Computed values

HSE06 run on Na4P2Se6 [C2/m] finished: computed energy gap = 2.7 eV
r²SCAN+rVV10 run on Li3InSb2 (111) surface [I-42d] finished: γ_surf = 0.6 J m-2
r²SCAN run on Ti3Ga2N2 (01-14) surface [P-3m1] finished: γ_surf = 1.4 J m-2
r²SCAN run on BaGeN2 [Cmce] finished: ρ = 5.96 g cm⁻³, formation energy with respect to competing phases = -85 meV/atom, E_coh per atom = 4.56 eV per atom
HSE06 run on Cu2MoO4 [P4/nbm] finished: ΔHf = -1.3 eV per atom
r²SCAN run on NaHoTi2O6 [Pm], nonmagnetic calculation (remark: 4f levels left out) finished: computed energy gap = 2.9 eV
r²SCAN run on Ru3IrGaGe3 [R3] finished: modulus of rigidity (G) = 89 GPa, elastic modulus (E) = 232 GPa
r²SCAN+rVV10 run on Cs2Cu2TiSnO6 [P2_1/m] finished: bulk modulus K = 34 GPa
r²SCAN run on Dy4Be3Al3As9 [P-3m1] (remark: 4f moments left out) finished: net magnetization = 0.0 μ_B/atom
r²SCAN run on LaPd4Te2 [P4_2/mnm] finished: net magnetization = 0.0 μ_B/atom
r²SCAN+D4 run on La6(NH2)2As5 [C2/m] finished: ΔHf = -1.3 eV per atom
r²SCAN+U+rVV10 run on Co8CrTi4Si16O51 [P1] finished: exfoliation energy = 5.7 meV Å⁻²
r²SCAN run on Zn9B2N8 [P2_13] finished: modulus of rigidity (G) = 40 GPa, elastic modulus (E) = 107 GPa
r²SCANh run on Ge4TeSe3 [R3m] finished: mean atomic volume = 27 Å3/atom
r²SCAN run on GeSi2O6 (001) surface [C2] finished: γ_surf = 0.6 J m-2
r²SCAN run on CsSc2Zr2N5 [R-3m] finished: ρ = 5.68 g cm⁻³, formation energy with respect to competing phases = 26 meV/atom, E_coh per atom = 6.12 eV per atom
r²SCAN run on ZrMoN2 (10-13) surface [P6_3/mmc] finished: γ_surf = 1.3 J m-2
r²SCAN+rVV10 run on Na3Si2B6 [P-3m1] finished: net magnetization = 0.0 μ_B/atom
r²SCAN+U+rVV10 run on BiFeO4 [I4_1md] finished: modulus of rigidity (G) = 75 GPa, elastic modulus (E) = 197 GPa
r²SCAN+rVV10 run on Tl6Cd2Br3Cl7 [Cm] finished: ΔHf = -1.2 eV per atom
the study of doping limits (r²SCAN, against HSE06's band edges) run on GaAlSb2 [R3m] finished: Fermi-level limit for hole doping, measured upward from the top of the valence band = -0.69 eV, n-type doping limit (E_CBM − EF) = -0.36 eV
r²SCAN run on Ba3WO6 [P2_1/c] finished: ΔHf = -2.9 eV per atom
r²SCAN run on A-Nd2O3 (0001) surface finished: γ_surf = 0.9 J m-2
PBEsol run on TiWC2 [R3m] finished: bulk modulus K = 330 GPa